Simulation summary

Crystal; Symmetry; System; Method; Remark; Computed VBM–CBM gap [eV]; observed
CdMg4S4Se; R3m, no. 160; -; HSE06; -; 2.6; -
SrCaAgAs; F-43m; -; PBEsol; -; 0.0; -
CoHgC4N4Se3S; P1, no. 1; constrained to the CdHgC4N4Se3S lattice; HSE06; -; 3.0; -
In5N2P2As; R3m; +1.6% biaxial strain in the (0001) plane; TASK; -; 0.0; -
chalcopyrite magnesium silicon diphosphide; -; [001] axis strained uniaxially by -1.5%; PBEsol; -; 1.1; unstrained MgSiP2 (chalcopyrite, I-42d): band gap = 2.03 eV
Mg4ZnGa; P4/mmm, no. 123; -; rev-vdW-DF2; -; 0.0; -
Zr5NbN6; P-6m2, no. 187; -; HSEsol; -; 0.0; -
CuAl2-type Ta2Ni; -; -; HSE06; -; 0.0; band gap = 0 eV (C16, a metal, no gap)
Cs3F2Br; P-3m1; -1.5% biaxial strain in the (10-10) plane; rSCAN; -; 4.8; -
β-cristobalite silicon dioxide; I-42d, no. 122; -; PBEsol+D3; doubtful: it relaxed to a cell whose proportions differ from the given one's by over 8%; 6.2; SiO2 (phase not stated): band gap = 9.0 eV (300 K)
K4Na2Li2TeSe3; Fmm2, no. 42; -; HSE06; -; 3.1; -
La2Sc2Ge2N; I4/mmm, no. 139; -; PBEsol; -; 0.0; -